First-principles data

InGaZnO4 with an amorphous structure, O atom (bonded to 1 In, 1 Ga and 1 Zn; 3.74 Å from the defect) at an O vacancy (charge +2; the missing O was bonded to 1 In and 3 Zn; nearest metals Zn at 2.2 Å, In at 2.2 Å, Zn at 2.4 Å, Zn at 2.5 Å and Zn at 3.3 Å) / r²SCAN (remark: not checked against measurements; a learned potential made the glass; without the cell's charged background, about 0.2 eV higher per unit of positive charge; with the core hole its sign may differ) / O 1s XPS binding energy shift (initial-state approximation) referenced to the mean of all O sites in the defect-free film: -0.04 eV / O 1s BE shift (initial state only, same atom, defective minus pristine): 0.21 eV